Computed values

Crystal	Symmetry	Case	Functional	Result
cubic In4Ni4Sr3	I-43m, #217	(110) surface plane, no spin	r2SCAN	work function 2.5 eV
hexagonal TaInS2	P-6m2, #187	-	r2SCAN, from the Fermi surface	mean plasma frequency 3.69 eV
trigonal AlGaCu2O4	P-3m1, #164	-	full matrix elements in PBEsol, on HSE06's bands	electron mobility from full matrix elements 210 cm²/(V s)
cubic ZnBa	Pm-3m, #221	(211) surface plane	r2SCAN	surface energy 0.5 J/m2
tetragonal ZnLuAsO	P4/nmm, #129	-	r2SCAN	energy of formation -2.0 eV/atom
Hf3InC2	P63/mmc	-	r2SCAN	density 11.75 g/cm³; energy above competing phases -9 meV/atom; cohesive energy 7.10 eV/atom; states at Fermi level 0.23 per eV per atom
MgGa2Te4	I-4	-	HSEsol	static permittivity 10
hexagonal ZnKP	P6_3/mmc, #194	-	PBEsol, with HSE06's band energies	acoustic phonons' share of the electrons' resistance, to the nearest 5% 0.00 %; momentum relaxation time of electrons 51 fs; electron mobility from full matrix elements, along the best axis 480 cm²/(V s); size of the Seebeck coefficient with 10¹⁸ electrons per cm³, by that model 270 μV/K; electrons' density-of-states mass on HSE06's bands 0.20 mₑ; electron mobility in the basal plane, where the crystal is tetragonal, trigonal or hexagonal 480 cm²/(V s)